| Compound | Symmetry | Case | Theory | Remark | Result |
|---|---|---|---|---|---|
| tetragonal V$_{4}$Al$_{3}$ | I4/mmm | - | r²SCAN | - | formation energy -0.2 eV per atom |
| MgAgAs-type TmAuSn(110) surface | - | film 4.7 angstroms in thickness | PBEsol+SOC | - | work function 3.5 eV |
| cubic perovskite SrFeO3 | Pm-3m | Nb substituting for Sr, 1 in 8 | r2SCAN+rVV10 | doubtful | substitution energy 1.1 eV |
| tetragonal La$_{5}$SiTe$_{4}$ | I4/m | - | r²SCAN | - | formation energy -1.7 eV per atom |
| orthorhombic La$_{4}$Zn$_{4}$Si$_{3}$Ge | Imm2 | - | LDA | - | density of states within about 0.4 eV of the Fermi level 0.585 states/eV per atom |
| orthorhombic SrAu$_{2}$Zn$_{2}$ | Cmme | - | GGA-PBEsol | - | density of states within about 0.4 eV of the Fermi level 0.426 states/eV per atom |
| hexagonal Y$_{2}$CuGeBi | P6$_{3}$/mmc | La$_{Y}$ center, substitution level 1/12 | GGA-PBEsol | - | density of states within about 0.4 eV of the Fermi level 0.281 states/eV per atom |
| cubic Ba$_{2}$CaSeO$_{6}$(110) surface | Fm-3m | film 11.5 angstroms in thickness | HSE | - | surface energy 1.2 J/m² |
| InAlGa2P3As | Pm, #6 | - | PBEsol+D3(BJ) | - | electron effective mass 0.10 electron masses |
| SnSSe | - | neutral Sn vacancy (next to 4 S and 2 Se) in a sheet, 24-atom cell, from the pure elements | rSCAN | doubtful: it includes the strain energy of another functional's geometry | formation energy 4.4 eV |
| Cd$_{2}$ZnSe$_{3}$ | - | (110)-oriented film, ~8 Å slab cut parallel to {21-30} of the hexagonal parent structure, with Te occupying the outermost Se sites | r²SCAN | - | calculated smallest direct gap 2.110 eV |
| YPdBi2 | P4/nmm | - | r²SCAN | - | lattice constant a 4.627 Å; lattice constant c 9.472 Å; density 10.04 g/cm³; mean distance to the nearest neighbour 3.014 Å; shortest distance between two atoms 2.803 Å |
| monoclinic MgPb$_{4}$S$_{2}$Se$_{3}$ | Cm | In$_{Pb}$ center (site 4 of 4), substitution level 1/12 | r²SCAN | - | lattice constant a 7.234 Å; lattice constant b 4.177 Å; lattice constant c 17.54 Å; mean distance from the doped site to its 6 nearest neighbours 2.928 Å; change in volume per atom -0.993 % |
| MoAl4 | I4/m | (100) surface, 16.4 Å film | HSE | doubtful: it includes the strain energy of another functional's geometry | surface energy 1.9 J/m² |
| SnTaO3 | C2 | As substituting for O (site 3 of 3), 16.7% As | r²SCAN | doubtful | lattice constant c 7.130 Å |
| tetragonal Y$_{2}$CoAg(110) surface | P4/mmm | film 7.1 angstroms in thickness | GGA-PBEsol | - | largest spin moment on one atom 0.000 μB |